Calculations on an atomic O overlayer on Ru(10-10) (O areal density 10.1 atoms nm⁻²) with BEEF-vdW on rescaled rev-vdW-DF2 geometries (remark: the same calculation in rev-vdW-DF2 missed its lab check on pure metals) yield an average adsorption energy per O atom relative to H2O(g) − H2(g), negative if exothermic of 0.01 eV.

Calculations on a layer of atomic O on the Si-terminated hexagonal MoSi2(10-11) surface (O areal density 9.8 atoms nm⁻²) with BEEF-vdW on rescaled rev-vdW-DF2 geometries (remark: the same calculation in rev-vdW-DF2 missed its lab check on pure metals; the layer reconstructs the surface, and other reconstructions may be lower) yield an average adsorption energy per O atom relative to H2O(g) − H2(g), negative if exothermic of -1.26 eV.